First-principles data

PBEsol predicts that neutral antisite Ca on the Pd sublattice in Ca2Pd6Sn [P-3] (27-site supercell) has a density of states within about 0.4 eV of the Fermi level of 0.405 states/eV per atom.

PBEsol gives the (11-20) surface of Au2Cu3InSn6 [R-3] (3.7 Å film) (remark: doubtful) a density of states within about 0.2 eV of the Fermi level of 0.459 states/eV per atom.

MACE-MPA-0 (machine-learned potential) gives Sc substituting for Cu (site 1 of 2) in Cu3AsSe4 [I-42m] (1 in 12) a substitution energy of -2.62 eV.

optB88-vdW gives a Cu-for-Rh substitution (site 2 of 3) in La2Rh4AgAs3 [C222] (1 out of 12) (remark: doubtful: it includes the strain energy of another functional's geometry) a substitution energy of 0.95 eV.